Simulation summary

Crystal & Case & Theory & Remark & C 1s BE shift from C bonded to 2 H, C and Zn in gaseous ZnEt2 [eV] \\
\hline
bare monoclinic HfO2(001) & C atom (bonded to 2 H, C and Zn, and to Hf of the surface) of intact adsorbed ZnEt2, coverage 0.95 per nm² & HSE06 ΔSCF on r²SCAN+rVV10 geometries & not checked against measurements; the surface is metastable, as it has a lower form & -0.06 \\